PtFeCo5Ni (space group Immm)
functional: PBEsol
theoretical E_gap: 0.0 eV